Simulation summary

The (01-12) surface of delafossite CuAlO2 in R-3m was studied in the study of adsorption in HSE06+D4 (starting from r2SCAN's structures), where its ΔE_ads(CO) at the HSE06-D4 level equals -0.44 eV.
The (10-1) surface of GaSb2Te2Cl4 in P-1 was studied in the study of adsorption in HSE06+D4 (starting from r2SCAN+rVV10's structures), where its ΔE_ads(CO) at the HSE06-D4 level equals -0.29 eV.
Within the study of adsorption in HSE06+D4 (starting from r2SCAN's structures), the (110) facet of chalcopyrite ZnGeP2 in I-42d is found to have a ΔE_ads(CO) at the HSE06-D4 level of -0.43 eV.
Within the study of adsorption in HSE06+D4 (starting from r2SCAN's structures), the (010) surface of BeGeAsP in Cc is found to have a ΔE_ads(CO) at the HSE06-D4 level of -0.86 eV.
The (010) facet of MgZn2Se3 in Cc was studied in the study of adsorption in HSE06+D4 (starting from r2SCAN's structures), where its ΔE_ads(CO) at the HSE06-D4 level equals -0.56 eV.
The (010) facet of pucherite (BiVO4) was studied in the study of adsorption in HSE06+D4 (starting from r2SCAN's structures), where its ΔE_ads(CO) at the HSE06-D4 level equals -0.27 eV.
The (010) facet of K3InP2 in Ibam was studied in the study of adsorption in HSE06+D4 (starting from r2SCAN's structures), where its ΔE_ads(CO) at the HSE06-D4 level equals -0.37 eV.
The (110) facet of Ga2GeS in I-42d was studied in the study of adsorption in HSE06+D4 (starting from r2SCAN's structures), where its ΔE_ads(CO) at the HSE06-D4 level equals -0.39 eV.